Relaxed structures from a DFT study of Cu substituting for Al at the coincidence interface of RuAl(110) with Si-terminated 3C-SiC(111)

They can include metastable forms and reference structures, such as a clean host or a free molecule. Learned potentials proposed many of the starting structures, and made any amorphous part.

A periodic cell (Al77C80CuRu78Si80), relaxed in r2SCAN with the first 66 atoms held:
316
Lattice="-8.9482 8.4365 0 -5.9655 -12.6547 0 -0.5415 -0.1772 22.9711" pbc="T T T"
Si -8.289 -10.577 20.204
Si -5.266 -9.76 20.234
Si -10.53 -8.459 20.198
Si -4.512 -6.818 20.2
Si -12.781 -6.377 20.186
Si -9.772 -5.571 20.23
Si -6.78 -4.674 20.187
Si -14.988 -4.277 20.176
Si -3.815 -3.89 20.176
Si -11.979 -3.455 20.225
Si -9.026 -2.583 20.207
Si -6.049 -1.75 20.206
Si -3.044 -0.958 20.249
Si -11.249 -0.465 20.199
Si -8.294 0.38 20.213
Si -5.274 1.254 20.211
Si -10.504 2.497 20.154
Si -7.533 3.328 20.23
Si -9.776 5.386 20.202
Si -7.515 -7.658 20.253
C -7.003 -9.369 20.807
C -9.242 -7.257 20.842
C -3.278 -5.556 20.793
C -11.516 -5.171 20.834
C -8.513 -4.281 20.769
C -5.529 -3.414 20.829
C -2.553 -2.675 20.818
C -10.742 -2.168 20.755
C -12.961 -0.067 20.777
C -10.011 0.809 20.804
C -7.011 1.589 20.839
C -9.258 3.713 20.79
C -6.299 4.602 20.774
C -8.579 6.693 20.828
C -6.235 -6.356 20.936
C -13.73 -3.068 20.883
C -7.768 -1.312 20.882
C -4.812 -0.457 20.858
C -1.851 0.372 20.894
C -4.04 2.533 20.858
Ru -6.372 -0.106 22.499
Ru -6.388 -4.475 22.636
Ru -15.377 -4.432 22.608
Ru -3.488 -0.151 22.619
Ru -9.481 -8.559 22.699
Ru -6.478 -8.618 22.744
Ru -3.326 -4.41 22.695
Ru -9.369 -4.341 22.678
Ru -9.439 -0.077 22.74
Al -11.008 1.851 22.734
Al -10.937 -6.439 22.801
Ru -12.351 -4.352 22.76
Al -4.968 -2.362 22.795
Al -2.024 -2.256 22.817
Al -10.909 -2.214 22.808
Al -7.884 -2.237 22.832
Al -7.847 1.945 22.787
Ru -6.439 4.141 22.818
Al -7.944 6.161 22.79
Al -7.885 -10.7 22.891
Al -7.975 -6.51 22.857
Al -4.991 -6.472 22.894
Al -13.923 -2.303 22.874
Ru -12.575 -0.149 22.872
Al -4.851 2.02 22.853
Ru -9.382 3.953 22.886
Al -7.369 -4.18 1.832
Al -4.388 -4.2 1.837
Ru -5.88 -2.081 1.837
Ru -8.9 2.181 1.825
Ru -8.884 6.326 1.835
Ru -5.905 -10.542 1.91
Al -10.321 -8.407 1.905
Al -7.413 -8.404 1.865
Ru -11.86 -6.3 1.897
Ru -8.897 -6.265 1.892
Ru -5.917 -6.296 1.932
Al -13.36 -4.199 1.899
Al -10.405 -4.166 1.909
Ru -11.874 -2.055 1.887
Ru -8.869 -2.083 1.86
Ru -2.933 -2.061 1.863
Al -10.331 0.023 1.907
Al -7.376 0.03 1.862
Al -4.419 0.023 1.851
Al -1.398 0.004 1.889
Ru -11.866 2.108 1.905
Ru -5.879 2.129 1.858
Ru -2.894 2.102 1.906
Al -4.479 -8.415 1.986
Al -7.352 4.25 1.989
Al -10.451 4.258 1.953
Al -7.37 -10.533 4.035
Ru -8.864 -8.414 3.991
Ru -5.924 -8.413 4.028
Al -10.373 -6.299 4.011
Al -7.396 -6.29 4.019
Al -4.411 -6.302 4.041
Ru -14.846 -4.205 3.996
Ru -11.881 -4.193 3.997
Ru -8.879 -4.176 3.967
Ru -5.887 -4.176 3.964
Ru -2.941 -4.192 4.004
Al -13.362 -2.078 4.031
Al -10.386 -2.071 3.989
Al -7.383 -2.072 3.985
Al -4.394 -2.074 4
Al -1.426 -2.087 3.997
Ru -11.865 0.04 4.017
Ru -8.878 0.037 3.981
Ru -5.896 0.025 3.962
Ru -2.909 0.021 3.989
Al -10.368 2.14 4.016
Al -7.413 2.14 3.984
Al -4.406 2.131 4.007
Ru -8.902 4.243 4.005
Ru -5.881 4.239 3.998
Al -7.406 6.342 3.994
Al -10.374 -4.183 6.05
Al -7.396 -4.176 6.046
Al -10.369 -8.412 6.076
Al -7.38 -8.415 6.113
Al -4.414 -8.398 6.121
Ru -11.887 -6.291 6.103
Ru -8.869 -6.293 6.11
Al -13.375 -4.182 6.108
Al -4.399 -4.187 6.109
Ru -11.866 -2.065 6.134
Ru -8.9 -2.066 6.099
Ru -5.894 -2.094 6.113
Ru -2.899 -2.084 6.144
Al -10.383 0.044 6.1
Al -7.389 0.025 6.08
Al -4.403 0.014 6.072
Al -1.415 0.019 6.115
Ru -5.919 2.13 6.09
Ru -2.905 2.113 6.111
Al -10.388 4.248 6.122
Al -7.403 4.242 6.068
Ru -8.89 6.346 6.142
Ru -5.888 -10.518 6.166
Ru -5.902 -6.293 6.158
Ru -8.897 2.149 6.151
Ru -11.864 2.156 6.156
Ru -8.888 -4.179 8.124
Cu -7.418 -2.073 8.146
Al -4.44 2.136 8.113
Al -7.392 -10.536 8.244
Ru -8.876 -8.425 8.165
Al -10.358 -6.312 8.153
Ru -14.853 -4.218 8.247
Ru -11.838 -4.191 8.165
Ru -5.944 -4.205 8.172
Al -4.385 -2.117 8.23
Al -10.394 -2.04 8.219
Ru -8.885 0.047 8.188
Ru -5.874 -0.01 8.158
Ru -2.933 -0.01 8.238
Ru -11.874 0.105 8.248
Al -7.373 2.137 8.239
Ru -8.868 4.275 8.235
Ru -5.933 4.268 8.154
Ru -5.893 -8.374 8.258
Al -7.414 -6.317 8.278
Al -4.427 -6.279 8.306
Ru -2.912 -4.181 8.279
Al -13.317 -2.061 8.281
Al -1.422 -2.083 8.333
Al -10.362 2.167 8.323
Al -7.401 6.385 8.285
Al -10.406 -8.407 10.102
Al -7.438 -8.498 10.196
Al -7.504 -4.193 10.177
Al -4.549 -4.184 10.161
Al -13.241 -4.109 10.184
Al -10.304 -4.085 10.189
Ru -6.001 -2.075 10.229
Al -10.391 0.1 10.236
Al -7.311 0.066 10.183
Al -10.258 4.229 10.226
Al -7.352 4.279 10.206
Al -4.416 -8.429 10.287
Ru -11.813 -6.292 10.349
Ru -8.84 -2.044 10.265
Al -4.442 -0.112 10.28
Al -1.489 0.053 10.258
Ru -5.735 2.103 10.329
Ru -2.996 2.108 10.335
Ru -5.873 -10.535 10.366
Ru -9.044 -6.291 10.366
Ru -11.79 -2.047 10.457
Ru -8.773 2.102 10.532
Ru -11.971 2.243 10.652
Ru -6.084 -6.298 10.83
Ru -8.823 6.549 10.783
Ru -2.911 -2.298 10.857
Si -10.399 2.403 12.53
Si -8.299 -10.543 12.599
Si -5.363 -9.773 12.587
Si -4.508 -6.833 12.611
Si -12.737 -6.39 12.557
Si -9.749 -5.513 12.574
Si -15.008 -4.201 12.624
Si -11.997 -3.301 12.617
Si -9.038 -2.53 12.605
Si -6.061 -1.68 12.565
Si -11.318 -0.588 12.638
Si -5.355 1.321 12.622
Si -7.615 3.242 12.611
Si -10.571 -8.506 12.668
Si -7.589 -7.586 12.654
Si -6.785 -4.634 12.677
Si -3.851 -3.791 12.654
Si -3.121 -0.779 12.706
Si -8.329 0.467 12.656
Si -9.811 5.43 12.668
C -3.277 -5.516 13.134
C -6.285 -6.357 13.205
C -11.511 -5.068 13.192
C -2.588 -2.526 13.215
C -6.349 4.568 13.249
C -8.524 6.713 13.174
C -7.071 -9.282 13.286
C -9.318 -7.214 13.283
C -8.524 -4.239 13.274
C -5.55 -3.384 13.297
C -13.751 -2.994 13.306
C -7.782 -1.26 13.267
C -4.844 -0.396 13.285
C -13.041 -0.08 13.275
C -1.821 0.418 13.289
C -10.074 0.736 13.303
C -4.064 2.503 13.344
C -9.32 3.756 13.298
C -10.729 -2.175 13.402
C -7.062 1.645 13.382
Si -3.298 -5.545 15.106
Si -11.519 -5.096 15.121
Si -6.319 4.587 15.149
Si -8.54 6.701 15.134
Si -7.06 -9.302 15.172
Si -9.293 -7.213 15.177
Si -6.287 -6.374 15.155
Si -8.534 -4.248 15.161
Si -5.558 -3.401 15.17
Si -13.761 -2.991 15.175
Si -2.598 -2.552 15.162
Si -10.759 -2.16 15.227
Si -7.791 -1.284 15.162
Si -4.829 -0.423 15.173
Si -13.023 -0.062 15.161
Si -1.829 0.404 15.178
Si -10.042 0.772 15.175
Si -7.052 1.652 15.218
Si -4.062 2.502 15.208
Si -9.302 3.749 15.167
C -5.035 -5.113 15.739
C -11.043 4.181 15.749
C -6.547 -10.998 15.798
C -8.778 -8.89 15.829
C -5.799 -8.058 15.793
C -11.035 -6.79 15.767
C -8.023 -5.952 15.773
C -13.264 -4.698 15.761
C -10.267 -3.864 15.816
C -7.284 -2.988 15.793
C -4.314 -2.13 15.784
C -12.511 -1.742 15.813
C -1.329 -1.311 15.761
C -9.514 -0.894 15.827
C -6.546 -0.038 15.832
C -3.557 0.803 15.821
C -11.778 1.214 15.767
C -8.803 2.059 15.8
C -5.802 2.917 15.82
C -8.052 5.014 15.771
Si -6.545 -11 17.685
Si -8.777 -8.888 17.711
Si -5.79 -8.067 17.698
Si -11.029 -6.795 17.671
Si -8.024 -5.959 17.684
Si -5.041 -5.12 17.653
Si -13.259 -4.693 17.665
Si -10.269 -3.857 17.703
Si -7.286 -2.994 17.681
Si -4.31 -2.15 17.684
Si -12.503 -1.739 17.695
Si -1.329 -1.322 17.68
Si -9.518 -0.888 17.695
Si -6.543 -0.035 17.708
Si -3.558 0.802 17.705
Si -11.767 1.208 17.665
Si -8.784 2.055 17.682
Si -5.796 2.922 17.694
Si -11.033 4.168 17.659
Si -8.043 5.003 17.675
C -8.276 -10.594 18.323
C -5.285 -9.769 18.321
C -10.515 -8.473 18.302
C -7.51 -7.633 18.339
C -4.548 -6.799 18.301
C -12.774 -6.38 18.291
C -9.767 -5.553 18.318
C -6.769 -4.697 18.287
C -15.004 -4.267 18.29
C -3.814 -3.849 18.276
C -12.015 -3.445 18.312
C -9.007 -2.584 18.314
C -6.037 -1.732 18.321
C -3.062 -0.9 18.336
C -11.253 -0.473 18.291
C -8.275 0.369 18.323
C -5.284 1.231 18.327
C -10.523 2.474 18.271
C -7.532 3.309 18.312
C -9.778 5.421 18.288

A slab (Al77C80CuRu78Si80, net moment 15 μB), relaxed in r2SCAN with the first 66 atoms held:
316
Lattice="-8.9482 8.4365 0 -5.9655 -12.6547 0 0 0 33.66" pbc="T T F"
Si -3.815 -3.89 14.043
Si -0.074 -0.059 14.044
Si -10.504 2.497 14.022
Si -5.266 -9.76 14.102
Si -7.515 -7.658 14.121
Si -4.512 -6.818 14.068
Si -9.772 -5.571 14.098
Si -6.78 -4.674 14.054
Si -11.979 -3.455 14.092
Si -9.026 -2.583 14.074
Si -6.049 -1.75 14.074
Si -3.044 -0.958 14.117
Si -11.249 -0.465 14.066
Si -8.294 0.38 14.081
Si -5.274 1.254 14.079
Si -2.323 2.077 14.072
Si -7.533 3.328 14.097
Si -4.564 4.195 14.066
Si -9.776 5.386 14.07
Si -6.815 6.277 14.053
C -4.012 -8.504 14.644
C -8.513 -4.281 14.636
C -10.742 -2.168 14.622
C -6.299 4.602 14.642
C -7.003 -9.369 14.675
C -9.242 -7.257 14.709
C -3.278 -5.556 14.661
C -11.516 -5.171 14.701
C -5.529 -3.414 14.696
C -2.553 -2.675 14.686
C -7.768 -1.312 14.749
C -4.812 -0.457 14.726
C -10.011 0.809 14.672
C -7.011 1.589 14.706
C -4.04 2.533 14.726
C -9.258 3.713 14.658
C -8.579 6.693 14.696
C -6.235 -6.356 14.803
C -13.73 -3.068 14.751
C -1.851 0.372 14.762
Ru -6.372 -0.106 16.366
Ru -6.388 -4.475 16.504
Ru -9.369 -4.341 16.546
Ru -3.488 -0.151 16.487
Ru -0.463 -0.214 16.475
Ru -9.481 -8.559 16.567
Ru -6.478 -8.618 16.611
Ru -12.351 -4.352 16.628
Ru -3.326 -4.41 16.563
Ru -9.439 -0.077 16.608
Al -11.008 1.851 16.601
Al -7.975 -6.51 16.725
Al -10.937 -6.439 16.668
Al -4.968 -2.362 16.663
Al -13.923 -2.303 16.742
Al -2.024 -2.256 16.685
Al -10.909 -2.214 16.676
Al -7.884 -2.237 16.699
Ru -12.575 -0.149 16.739
Al -7.847 1.945 16.654
Al -4.851 2.02 16.721
Ru -6.439 4.141 16.685
Al -7.944 6.161 16.658
Al -7.885 -10.7 16.758
Al -4.991 -6.472 16.762
Ru -9.382 3.953 16.754
Si -5.339 -9.701 6.504
Si -7.564 -7.611 6.519
Si -4.591 -6.765 6.51
Si -9.779 -5.51 6.52
Si -6.808 -4.666 6.521
Si -3.834 -3.812 6.505
Si -9.023 -2.555 6.514
Si -6.063 -1.706 6.511
Si -3.094 -0.865 6.515
Si -11.295 -0.419 6.507
Si -0.131 -0.042 6.513
Si -8.303 0.4 6.506
Si -5.321 1.243 6.515
Si -2.344 2.082 6.516
Si -10.543 2.509 6.501
Si -7.565 3.346 6.508
Si -4.574 4.193 6.519
Si -9.809 5.456 6.513
Si -6.839 6.286 6.514
Si -12.04 -3.395 6.851
C -7.062 -9.308 7.13
C -4.079 -8.464 7.121
C -9.297 -7.197 7.138
C -6.317 -6.358 7.139
C -3.332 -5.513 7.109
C -11.534 -5.098 7.105
C -8.546 -4.247 7.134
C -5.566 -3.402 7.125
C -13.781 -2.98 7.093
C -2.586 -2.558 7.128
C -10.78 -2.133 7.095
C -7.798 -1.291 7.132
C -4.82 -0.448 7.136
C -1.841 0.392 7.14
C -10.038 0.814 7.123
C -7.056 1.657 7.126
C -4.071 2.502 7.135
C -9.296 3.766 7.12
C -6.311 4.609 7.123
C -8.556 6.716 7.134
Si -7.055 -9.307 9.033
Si -4.072 -8.467 9.028
Si -9.287 -7.205 9.039
Si -6.307 -6.364 9.038
Si -3.326 -5.519 9.012
Si -8.535 -4.254 9.041
Si -5.557 -3.409 9.026
Si -2.583 -2.567 9.027
Si -7.788 -1.297 9.032
Si -4.815 -0.454 9.035
Si -1.84 0.384 9.039
Si -10.035 0.814 9.023
Si -7.051 1.653 9.026
Si -4.067 2.498 9.037
Si -9.293 3.757 9.021
Si -6.312 4.599 9.026
Si -8.555 6.705 9.037
Si -11.528 -5.101 9.067
Si -13.776 -2.983 9.06
Si -10.773 -2.138 9.063
C -6.555 -11.005 9.649
C -11.028 -6.79 9.648
C -5.056 -5.104 9.639
C -13.27 -4.681 9.648
C -2.078 -4.262 9.636
C -12.514 -1.73 9.646
C -9.524 -0.882 9.638
C -11.771 1.224 9.634
C -8.784 2.065 9.641
C -5.801 2.912 9.646
C -8.043 5.013 9.647
C -8.781 -8.895 9.661
C -5.802 -8.059 9.658
C -8.041 -5.947 9.662
C -10.274 -3.838 9.66
C -7.288 -2.992 9.652
C -4.313 -2.146 9.654
C -1.337 -1.307 9.659
C -6.545 -0.036 9.657
C -3.565 0.803 9.664
Si -5.049 -5.112 11.533
Si -2.075 -4.268 11.533
Si -9.524 -0.885 11.546
Si -11.764 1.212 11.535
Si -8.776 2.058 11.541
Si -5.797 2.916 11.546
Si -8.044 5.001 11.55
Si -6.545 -11.003 11.556
Si -8.778 -8.89 11.566
Si -5.79 -8.066 11.565
Si -11.029 -6.794 11.555
Si -8.032 -5.955 11.564
Si -13.264 -4.684 11.553
Si -10.27 -3.843 11.575
Si -7.284 -2.996 11.551
Si -4.31 -2.156 11.552
Si -12.502 -1.734 11.561
Si -1.335 -1.32 11.559
Si -6.543 -0.034 11.559
Si -3.561 0.801 11.565
C -3.81 -3.849 12.146
C -11.251 -0.473 12.144
C -10.515 2.471 12.134
C -5.283 -9.77 12.176
C -7.514 -7.635 12.196
C -4.548 -6.798 12.164
C -9.774 -5.544 12.182
C -6.776 -4.695 12.159
C -12.014 -3.436 12.172
C -9.008 -2.576 12.166
C -6.039 -1.73 12.176
C -3.068 -0.897 12.201
C -0.092 -0.045 12.161
C -8.276 0.367 12.167
C -5.287 1.23 12.178
C -2.311 2.06 12.175
C -7.527 3.307 12.17
C -4.55 4.177 12.154
C -9.775 5.423 12.16
C -6.809 6.278 12.155
Ru -6.447 -10.723 18.743
Al -7.959 -8.584 18.708
Ru -12.399 -6.48 18.738
Ru -3.459 -6.506 18.74
Ru -9.441 -6.446 18.727
Al -13.895 -4.378 18.742
Al -7.914 -4.36 18.678
Al -4.935 -4.379 18.679
Ru -9.409 -2.261 18.697
Ru -6.423 -2.259 18.672
Ru -12.41 -2.236 18.726
Ru -3.475 -2.24 18.698
Al -10.873 -0.157 18.744
Al -4.963 -0.155 18.697
Al -1.944 -0.174 18.729
Al -7.913 -0.148 18.703
Ru -3.438 1.927 18.74
Ru -9.438 1.998 18.667
Ru -6.419 1.953 18.693
Ru -9.423 6.146 18.676
Al -5.023 -8.595 18.826
Ru -6.463 -6.478 18.765
Al -10.94 -4.347 18.76
Al -10.987 4.077 18.793
Al -7.884 4.071 18.835
Al -4.9 4.067 18.752
Ru -9.411 -8.591 20.849
Al -10.912 -6.476 20.846
Al -7.948 -6.47 20.85
Ru -9.415 -4.36 20.835
Ru -6.438 -4.363 20.812
Ru -3.485 -4.372 20.843
Al -13.899 -2.262 20.846
Al -10.908 -2.257 20.832
Al -7.924 -2.255 20.819
Al -4.956 -2.255 20.828
Al -1.972 -2.268 20.82
Ru -3.459 -0.162 20.835
Ru -0.471 -0.168 20.834
Ru -9.413 -0.142 20.824
Ru -6.441 -0.15 20.814
Al -4.944 1.95 20.838
Al -10.91 1.959 20.833
Al -7.939 1.962 20.81
Al -7.934 6.163 20.828
Al -7.928 -10.718 20.853
Ru -6.475 -8.596 20.872
Al -4.953 -6.488 20.857
Ru -12.412 -4.375 20.852
Ru -12.403 -0.148 20.856
Ru -9.433 4.064 20.853
Ru -6.415 4.058 20.867
Ru -12.414 -6.488 22.948
Al -10.911 -4.371 22.942
Al -7.927 -4.369 22.939
Al -4.961 -4.374 22.95
Ru -9.421 -2.26 22.95
Al -10.909 -0.152 22.943
Al -7.929 -0.152 22.935
Al -4.95 -0.153 22.935
Al -1.968 -0.157 22.942
Ru -9.424 1.956 22.947
Ru -6.448 1.961 22.941
Ru -9.43 6.169 22.945
Ru -6.437 -10.702 22.959
Al -7.947 -8.591 22.986
Al -4.958 -8.589 22.958
Ru -9.42 -6.484 22.956
Ru -6.444 -6.481 22.958
Ru -3.456 -6.481 22.964
Al -13.903 -4.376 22.951
Ru -12.406 -2.261 22.957
Ru -6.441 -2.26 22.951
Ru -3.46 -2.267 22.951
Ru -3.454 1.96 22.951
Al -10.917 4.062 22.952
Al -7.928 4.064 22.957
Al -4.939 4.066 22.982
Al -7.924 -10.706 25.04
Al -10.921 -6.463 25.007
Al -7.926 -6.473 25.047
Ru -12.411 -4.365 25.044
Ru -9.424 -4.367 25.043
Ru -6.443 -4.369 25.046
Ru -3.452 -4.377 25.041
Ru -9.423 -0.157 25.039
Ru -6.44 -0.16 25.04
Ru -3.455 -0.161 25.044
Ru -0.478 -0.156 25.048
Ru -12.412 -0.147 25.043
Al -7.939 1.945 25.036
Al -4.952 1.936 25
Al -7.943 6.18 25.036
Ru -9.443 -8.591 25.134
Ru -6.458 -8.589 25.065
Al -4.958 -6.481 25.07
Al -13.905 -2.255 25.067
Al -10.919 -2.256 25.061
Al -7.932 -2.263 25.058
Al -4.944 -2.272 25.059
Al -1.961 -2.272 25.059
Al -10.906 1.956 25.068
Ru -9.405 4.061 25.054
Ru -6.428 4.064 25.117
Al -4.961 -8.579 27.133
Ru -12.381 -6.471 27.104
Ru -9.47 -6.472 27.106
Al -13.899 -4.353 27.131
Al -7.948 -4.363 27.133
Al -4.947 -4.383 27.128
Al -10.923 -4.331 27.117
Al -7.92 -0.17 27.125
Al -4.945 -0.198 27.116
Al -1.967 -0.17 27.132
Al -10.913 -0.145 27.126
Ru -6.402 1.937 27.1
Ru -3.491 1.948 27.101
Al -10.9 4.053 27.126
Ru -6.47 -10.692 27.16
Al -7.95 -8.581 27.186
Ru -6.467 -6.475 27.163
Ru -3.456 -6.482 27.157
Ru -9.427 -2.25 27.154
Ru -6.438 -2.28 27.154
Ru -3.444 -2.282 27.156
Ru -12.421 -2.244 27.158
Ru -9.394 1.95 27.153
Al -7.912 4.057 27.173
Cu -4.96 4.063 27.216
Ru -9.397 6.169 27.152
